{"compound": "tungsten carbide", "space_group": "P-6m2", "system": "freestanding 1.28-nm-thick (0001)-oriented thin film, 9 atomic layers, both faces W-terminated, with 6.8 O atoms/nm² adsorbed in an ordered layer on the top face, 300 K, current along [1-100]", "method": "PBEsol on rescaled r²SCAN geometries", "remark": "not checked against measurements", "ballistic conductance per width (Fermi level shifted by -0.2 eV) [G₀/nm]": 6.18, "ballistic conductance per width (Fermi level shifted by -0.1 eV) [G₀/nm]": 6.21, "ballistic conductance per width (Fermi level shifted by +0.1 eV) [G₀/nm]": 5.74, "ballistic conductance per width (Fermi level shifted by +0.2 eV) [G₀/nm]": 5.89}
{"compound": "monoclinic hafnium oxide", "space_group": "P21/c", "system": "hydrogen-vacancy pair (H_i–V_O), on the O site with 4 Hf neighbours at a mean 2.20 Å, net spin 0 μB at charge -1 and 1 μB at charge -2", "method": "DD-r²SCAN", "transition level above valence band (-1/-2) [eV]": 5.93, "transition level below conduction band (-1/-2) [eV]": 0.65}
{"compound": "F_ads on free-standing monolayer puckered GeSe", "method": "r²SCAN+rVV10", "remark": "not checked against measurements", "binding energy of the free neutral atom to the sheet (positive if bound) [eV]": 3.41}
{"compound": "clean MgO(100)", "system": "surface Mg atom (bonded to 5 O, and to N of the adsorbate; 0.1 Å above the adsorbate-free surface's top heavy atom; one of 2 alike) beside intact adsorbed SiH2(NEt2)2, coverage 0.57 per nm²", "method": "r²SCAN ΔSCF on r²SCAN+rVV10 geometries", "remark": "its lab check passed, but had no case like this; its calibration, in a metal, may not carry over", "core-level Mg 2p3/2 binding energy (from the vacuum level of the adsorbate-free surface, calibrated to one measured line) [eV]": 53.72}
{"compound": "indium gallium oxide (amorphous, 2 In per 1 Ga)", "system": "O atom (bonded to 2 In and 2 Ga; 3.36 Å from the defect) at an O vacancy holding two H (charge +2; as one H on metal and a hydroxyl; the missing O was bonded to 2 In and 2 Ga; nearest metals Ga at 1.9 Å, In at 2.2 Å, In at 2.3 Å, Ga at 3.3 Å and Ga at 3.5 Å)", "method": "r²SCAN", "remark": "not checked against measurements; a learned potential made the glass; without the cell's charged background, about 0.2 eV higher per unit of positive charge; with the core hole its sign may differ", "initial-state O 1s binding-energy shift (relative to its element's mean in the defect-free film) [eV]": 0.37, "initial-state O 1s binding-energy shift (relative to the same atom without the defect) [eV]": 0.15}
{"compound": "6-atom Zn cluster on TiN(111) terminated by a complete F layer at the positions of the next N layer", "system": "lowest form found, unreacted with the surface", "method": "PBEsol", "remark": "the same calculation in r2SCAN+rVV10 missed its lab check; a larger cell may hold a lower, longer shape; an idealized termination", "binding energy per atom against isolated adatoms (positive if bound) [eV]": 0.38, "energy to detach one atom as an isolated adatom [eV]": 0.43, "energy per atom relative to the bulk metal [eV]": 1.18, "binding energy per atom against free atoms (positive if bound) [eV]": 0.40, "energy to split into adsorbed clusters of 4 and 2 atoms [eV]": 0.63, "energy to split into adsorbed clusters of 3 and 3 atoms [eV]": 1.15}
{"compound": "β-gallium oxide", "system": "germanium-calcium pair (GeGa–CaGa), in its lowest form at each charge", "method": "HSE06", "remark": "not checked against measurements", "lowest principal value of the elastic dipole (positive if it expands the crystal) (charge 0) [eV]": 10.2, "middle principal value of the elastic dipole (positive if it expands the crystal) (charge 0) [eV]": 13.1, "highest principal value of the elastic dipole (positive if it expands the crystal) (charge 0) [eV]": 15.5}
{"compound": "amorphous SiO2 with a surface OH density of 4.1 nm⁻²", "system": "band of the twist of CH2 bonded to C and Si (mixed with the rock of CH3 bonded to C; the higher in wavenumber of 2 such; one mode per cell) at the reacting site after the step O-H* + O-Si(nPr)Cl2* → (O)2Si(nPr)Cl* + HCl (earlier: Si(nPr)Cl3 binds at O-H and loses Cl as HCl), 1.5 nm² cell", "method": "rev-vdW-DF2", "remark": "not checked against measurements; one small patch, and a learned potential made the glass; the product may have lower forms", "infrared intensity (per cell, field normal to the surface) [km/mol]": 0.5}